Formula  System  Method  Remark  Result
F-substituted β-Si₃N₄(101̄0) (0.8 N nm⁻² removed from the bare surface, 3 F added per N removed)  1.32 nm² supercell  r²SCAN+rVV10  a rebuilt layer, which a real surface needn't reach  mean Bader charge before the modification (surface Si bonded to 1 F of the added atoms) 3.12 e; mean Bader charge after the modification (surface Si bonded to 1 F of the added atoms) 3.26 e; mean length of the intact back bonds to N before the modification (surface Si bonded to 1 F of the added atoms) 1.644 Å; mean length of the intact back bonds to N after the modification (surface Si bonded to 1 F of the added atoms) 1.729 Å
S-substituted amorphous HfO₂ (10.0 O/nm² replaced, initially bare surface)  1.20 nm² supercell  r²SCAN+rVV10  a rebuilt layer, which a real surface needn't reach; one patch of a glass that a learned potential made; the slab may be too thin  mean Bader charge before the modification (lifted surface Hf bonded to 5 S of the added atoms) 2.67 e; mean Bader charge after the modification (lifted surface Hf bonded to 5 S of the added atoms) 2.19 e
HF-adsorbed β-Ga₂O₃(010) (rearranged, initially clean, 15.3 molecules/nm²)  1.37 nm² supercell  r²SCAN+rVV10  a rebuilt layer, which a real surface needn't reach  mean Bader charge before the modification (surface O bonded to 1 H of the added atoms) -1.31 e; mean Bader charge after the modification (surface O bonded to 1 H of the added atoms) -1.30 e; mean length of the intact back bonds to Ga before the modification (surface O bonded to 1 H of the added atoms) 1.910 Å; mean length of the intact back bonds to Ga after the modification (surface O bonded to 1 H of the added atoms) 1.903 Å
bare Al(111) following chlorine adsorption, 10.9 × 10¹⁴ cm⁻² Cl added  0.83 nm² supercell  r²SCAN+rVV10  a rebuilt layer, which a real surface needn't reach  mean Bader charge before the modification (lifted surface Al bonded to 4 Cl of the added atoms) 0.01 e; mean Bader charge after the modification (lifted surface Al bonded to 4 Cl of the added atoms) 2.47 e
α-quartz SiO2(0001) with 9.7 geminal silanols per nm², after adsorbing 0.7 HF per nm²  1.44 nm² cell  r²SCAN+rVV10  -  mean Bader charge before the modification (lifted surface O bonded to 1 H of the added atoms) -1.50 e; mean Bader charge after the modification (lifted surface O bonded to 1 H of the added atoms) -1.20 e
AlN (101̄0) surface, bare before adsorption, with 2.2 × 10¹⁴ H atoms/cm² adsorbed  0.93 nm² supercell  r²SCAN+rVV10  -  mean Bader charge before the modification (surface N bonded to 1 H of the added atoms) -2.42 e; mean Bader charge after the modification (surface N bonded to 1 H of the added atoms) -2.04 e; mean length of the intact back bonds to Al before the modification (surface N bonded to 1 H of the added atoms) 1.804 Å; mean length of the intact back bonds to Al after the modification (surface N bonded to 1 H of the added atoms) 1.897 Å
HF-dosed hydroxylated m-ZrO₂(1̄11), 4.5 bridging OH/nm² before dosing and 0.8 HF/nm² adsorbed  1.33 nm² supercell  r²SCAN+rVV10  a rebuilt layer, which a real surface needn't reach  mean Bader charge before the modification (surface Zr bonded to 1 F of the added atoms) 2.67 e; mean Bader charge after the modification (surface Zr bonded to 1 F of the added atoms) 2.70 e; mean length of the intact back bonds to O before the modification (surface Zr bonded to 1 F of the added atoms) 2.177 Å; mean length of the intact back bonds to O after the modification (surface Zr bonded to 1 F of the added atoms) 2.180 Å
RuAl (110) surface, bare before adsorption, with 4.0 × 10¹⁴ S atoms/cm² adsorbed  1.00 nm² supercell  r²SCAN+rVV10  r2SCAN+rVV10's magnetism here may be an artefact  mean Bader charge before the modification (surface Al bonded to 2 S of the added atoms) 1.72 e; mean Bader charge after the modification (surface Al bonded to 2 S of the added atoms) 2.17 e; mean length of the intact back bonds to Ru before the modification (surface Al bonded to 2 S of the added atoms) 2.574 Å; mean length of the intact back bonds to Ru after the modification (surface Al bonded to 2 S of the added atoms) 2.608 Å
surface of amorphous Al₂O₃, initially clean, with HCl adsorbed at an areal density of 2.7 nm⁻²  1.11 nm² supercell  r²SCAN+rVV10  a rebuilt layer, which a real surface needn't reach; one patch of a glass that a learned potential made  mean Bader charge before the modification (surface O bonded to 1 H of the added atoms) -1.68 e; mean Bader charge after the modification (surface O bonded to 1 H of the added atoms) -1.53 e; mean length of the intact back bonds to Al before the modification (surface O bonded to 1 H of the added atoms) 1.703 Å; mean length of the intact back bonds to Al after the modification (surface O bonded to 1 H of the added atoms) 1.825 Å
bare TaN(100) in the cubic structure following fluorine adsorption, 15.6 × 10¹⁴ cm⁻² F added  0.77 nm² supercell  r²SCAN+rVV10  a rebuilt layer, which a real surface needn't reach; r2SCAN+rVV10's magnetism here may be an artefact; the slab may be too thin; the starting surface has a lower form  mean Bader charge before the modification (surface Ta bonded to 1 F of the added atoms) 1.94 e; mean Bader charge after the modification (surface Ta bonded to 1 F of the added atoms) 2.16 e; mean length of the intact back bonds to N before the modification (surface Ta bonded to 1 F of the added atoms) 2.191 Å; mean length of the intact back bonds to N after the modification (surface Ta bonded to 1 F of the added atoms) 2.195 Å
bare Ir(111) following sulfur adsorption, 1.3 × 10¹⁴ cm⁻² S added  0.76 nm² supercell  r²SCAN+rVV10  -  mean Bader charge before the modification (surface Ir bonded to 1 S of the added atoms) -0.07 e; mean Bader charge after the modification (surface Ir bonded to 1 S of the added atoms) 0.04 e; mean length of the intact back bonds to Ir before the modification (surface Ir bonded to 1 S of the added atoms) 2.699 Å; mean length of the intact back bonds to Ir after the modification (surface Ir bonded to 1 S of the added atoms) 2.734 Å
initially bare amorphous InGaZnO4, after adsorbing 7.7 HCl per nm²  1.16 nm² cell  r²SCAN+rVV10  a rebuilt layer, which a real surface needn't reach; one patch of a glass that a learned potential made  mean Bader charge before the modification (surface O bonded to 1 H of the added atoms) -1.26 e; mean Bader charge after the modification (surface O bonded to 1 H of the added atoms) -1.28 e; mean length of the intact back bonds to Ga, In, Zn before the modification (surface O bonded to 1 H of the added atoms) 1.865 Å; mean length of the intact back bonds to Ga, In, Zn after the modification (surface O bonded to 1 H of the added atoms) 1.915 Å